Calculated properties

compound & space group & system & functional & result \\
\hline
C$_3$Ge$_2$InNSi & No. 6 & same cell size and shape as GaSiGe$_2$C$_3$N & HISS+SOC & calculated lowest direct band-gap energy E$_{dir}$ 4.456 eV; m$_h$* (harmonic average over directions) 0.560 m0 \\
LiHg$_2$TlSe$_4$ (lithium mercury thallium selenide) & No. 121 & same cell size and shape as LiHg$_2$TlS$_4$ & HSE06 hybrid DFT & calculated lowest direct band-gap energy E$_{dir}$ 1.067 eV \\
Pb$_2$Zr$_3$O$_8$ (lead zirconium oxide) & No. 12 & +1.5% (010) biaxial strain, out-of-plane dimension fixed & DFT (PBEsol) & calculated lowest direct band-gap energy E$_{dir}$ 3.261 eV \\
K$_2$InH$_5$ (potassium indium hydride) & No. 123 & - & DFT-LDA & calculated lowest direct band-gap energy E$_{dir}$ 1.069 eV \\